{"formula": "Mg14NbZn", "sg": "#187", "xc": "r2SCAN meta-GGA", "number of electrons outside the atoms per formula unit": 0.19}
{"formula": "HfTi2Sn", "sg": "#63", "xc": "r2SCAN meta-GGA", "number of electrons outside the atoms per formula unit": 0.20}
{"formula": "Zr2AgAu", "sg": "#99", "xc": "r2SCAN meta-GGA", "number of electrons outside the atoms per formula unit": 0.17}
{"formula": "Ti5Ir3", "sg": "#123", "xc": "r2SCAN meta-GGA", "number of electrons outside the atoms per formula unit": 0.39}